First-principles data

compound & system & method & theoretical Eg [eV] \\
\hline
BiSSbTe2 & atomically thin sheet & DFT-PBEsol & 0.88 \\